optB88-vdW//rev-vdW-DF2 gives AlF2I adsorbed on Al-terminated Ni2Al3(10-11) (remark: the same calculation in rev-vdW-DF2 missed its lab check) an adsorption energy (negative if bound) of -2.79 eV and a formation energy (against Al(s), HF(g), HI(g) and H2(g)) of -6.48 eV.